According to r2SCAN+rVV10, triclinic Ti-Mo-Al-Ni compound Ti₂Mo₈AlNi (P-1) has a density of states within about 0.4 eV of the Fermi energy of 0.914 states/eV per atom.
According to DFT-LDA, orthorhombic CsTlTcFCl₅ (Imm2) has a density of states within about 0.4 eV of the Fermi energy of 0.886 states/eV per atom.
According to HSE06 hybrid DFT, tetragonal plutonium silicide (PuSi₃) (P4/mmm) has a density of states within about 0.4 eV of the Fermi energy of 0.412 states/eV per atom.
According to DFT (PBEsol), La2CoIr3B4C2 (C222) has a density of states within about 0.4 eV of the Fermi energy of 0.552 states/eV per atom.
According to HSE06 hybrid DFT, triclinic platinum nickel palladium sulfide (Pt₂NiPdS₈) (P-1) has a density of states within about 0.4 eV of the Fermi energy of 0.111 states/eV per atom.
At the r2SCAN meta-GGA level, tetragonal nickel sulfide (Ni₄S) (P-42₁c) shows a density of states within about 0.4 eV of the Fermi energy of 0.961 states/eV per atom.
At the DFT (PBEsol) level, orthorhombic cobalt nickel zirconium silicide (CoNiZrSi₂) (F222) shows a density of states within about 0.4 eV of the Fermi energy of 0.661 states/eV per atom.
According to r2SCAN+rVV10, trigonal NbPt₄S₆Se₄ (P3m1) has a density of states within about 0.4 eV of the Fermi energy of 0.200 states/eV per atom.
According to SG4, Ba2CaCu2Tl2O8 (I4/mmm) (at 16 GPa) has a density of states within about 0.4 eV of the Fermi energy of 0.154 states/eV per atom.
At the HISS level, orthorhombic MgCd₂Y₃Au₂Ag (Amm2) (ordering with Amm2 symmetry, 33% of pairs unlike) shows a density of states within about 0.4 eV of the Fermi energy of 0.541 states/eV per atom.
At the HSE06 hybrid DFT level, tetragonal Ru-Ga compound RuGa₂ (P4/mmm) shows a density of states within about 0.4 eV of the Fermi energy of 0.289 states/eV per atom, an arithmetic mean of the Voigt and Reuss shear moduli of 75.97 GPa, a Young's modulus (Voigt–Reuss–Hill average) of 194.7 GPa, a maximum zone-centre vibrational frequency of the computational cell of 319.3 cm-1, a VRH Poisson's ratio of 0.281 and a longitudinal wave velocity of the polycrystalline aggregate of 5.592 km/s.
According to r2SCAN meta-GGA, Ga3Se3S (R-3m) has a density of states within about 0.4 eV of the Fermi energy of 0.265 states/eV per atom, an arithmetic mean of the Voigt and Reuss shear moduli of 23.57 GPa, a Young's modulus (Voigt–Reuss–Hill average) of 63.40 GPa, an elastic stiffness coefficient c11 of 103.8 GPa, an elastic stiffness coefficient c12 of 48.58 GPa and an elastic stiffness coefficient c13 of 47.48 GPa.